Simulation summary

An ordered monolayer of the thiol C11H24S (R-SH → RS* + ½ H2, R = undecyl) on adsorbate-free Cu(111) surface (5.21 × 10¹⁴ molecules/cm², 2 per cell) was studied in r2SCAN+rVV10 on rev-vdW-DF2 geometries (remark: not checked against measurements), where its surface work function prior to functionalisation equals 4.95 eV.